HISS+SOC run on (100)-oriented Al2CuAgSe4 surface in I-42m, thickness t = 11.2 Å finished: EA = 4.79 eV
MGGAC run on (100)-oriented ordered In0.5Ga0.5S surface in C2/c, thickness t = 11.7 Å finished: EA = 4.84 eV
HSE06+D3 run on LaHCl2 in R3m, sheet, 2 layers finished: EA = 2.53 eV
r2SCAN meta-GGA run on (11-20)-oriented ZnKP surface in P-6m2, thickness t = 10.1 Å finished: EA = 2.30 eV